Computed values

With r2SCAN, we obtain for Au4Sn2Bi3 (C2/m) a density of states within about 0.2 eV of the Fermi level of 0.463 states/eV per atom.

With HSE06, we obtain for a neutral Pb-on-Cd antisite in K2CdPbO4 (P2/m) (32-atom cell) (remark: doubtful) a calculated widest gap near the Fermi level of 1.178 eV.